Calculated properties

- Ba2TiS4 (Pnma), P on S's site, site 4c at 0.19 0.25 0.4, in the growth that favours it most: r2SCAN+rVV10 with HSE06 band edges formation energy ΔE$_f$ with the Fermi level at the center of the bandgap 1.78 eV
- orthorhombic Pt$_3$Ta$_2$Se$_8$ (Pbam, #55), selenium interstitial (Se$_{\mathrm{i}}$), in the growth environment that most promotes this defect: r2SCAN with HSE06 band edges (remark: further charges may be stable) formation energy ΔE$_f$ with the Fermi level at the center of the bandgap 1.61 eV
- orthorhombic AgK$_2$Sb (Cmcm, #63), hydrogen in an interstitial position (H$_{\mathrm{i}}$), in the growth environment that most promotes this defect: r2SCAN+rVV10 with HSE06 band edges (remark: further charges may be stable) formation energy ΔE$_f$ with the Fermi level at the center of the bandgap 1.46 eV
- B1 aluminum nitride, silicon at the nitrogen position (Si$_{\mathrm{N}}$), in the growth environment that most promotes this defect: r2SCAN with HSE06 band edges (remark: further charges may be stable) formation energy ΔE$_f$ with the Fermi level at the center of the bandgap 8.90 eV
- Pb2ZrTiO6 (R3m), Mo on Ti's site, in the growth that favours it most: r2SCAN with HSE06 band edges formation energy ΔE$_f$ with the Fermi level at the center of the bandgap -0.17 eV
- HgGa4Sb4Te (R3m), Co on Ga's site, site 3a at 0 0 0.2, in the growth that favours it most: r2SCAN+rVV10 with HSE06 band edges (remark: further charges may be stable) formation energy ΔE$_f$ with the Fermi level at the center of the bandgap 1.48 eV
- orthorhombic ScSbTe$_3$ (Pnma, #62), magnesium at the scandium position (Mg$_{\mathrm{Sc}}$), in the growth environment that most promotes this defect: r2SCAN+rVV10 with HSE06 band edges formation energy ΔE$_f$ with the Fermi level at the center of the bandgap 0.21 eV
- ilmenite-type SnTiO$_3$ (R-3, #148), indium at the tin position (In$_{\mathrm{Sn}}$), in the growth environment that most promotes this defect: r2SCAN+rVV10 with HSE06 band edges (remark: further charges may be stable) formation energy ΔE$_f$ with the Fermi level at the center of the bandgap 0.34 eV